- an N vacancy near the interface of Si3N4 on the polar faces of GaN, 6.0 Å into the GaN from interface 2, the N face, (000-1), of GaN against Si3N4: HISS (remark: one site in one model; shallow levels aren't counted) preferred charge state in the p-type limit (Fermi level at the GaN VBM) 3 e, charge state with the lowest formation energy for EF at the CBM of GaN -1 e